DFT results

Task: estimate the r2SCAN meta-GGA result for Fe3Co9Si4 in P63/mmc.
Answer: ΔHf -0.17 eV/atom

Task: estimate the HSE06 hybrid DFT result for ordered Ga₀.₂Al₀.₈As in No. 82.
Answer: ΔHf -0.58 eV/atom

Task: estimate the HSE06 hybrid DFT result for barium tellurite in No. 148.
Answer: ΔHf -1.88 eV/atom

Task: estimate the r2SCAN meta-GGA result for Ti2BeB3 in Imma.
Answer: ΔHf -0.88 eV/atom

Q: What does HSE06 hybrid DFT give for ordered PtTe₀.₅Se₀.₅ in No. 94?
A: The ΔHf is -0.41 eV/atom.

Task: estimate the r2SCAN meta-GGA result for LiAl₂B₄N in No. 166.
Answer: ΔHf -0.38 eV/atom

Task: estimate the r²SCAN+rVV10 result for LiGaGeSi₄As₂ in No. 160.
Answer: ΔHf -0.19 eV/atom

Task: estimate the r²SCAN+U result for gamma-trititanium pentaoxide in No. 15.
Answer: ΔHf -3.21 eV/atom
In the lab, Ti3O5 (C2/m) shows a formation enthalpy of -3.1862 eV/atom (298 K).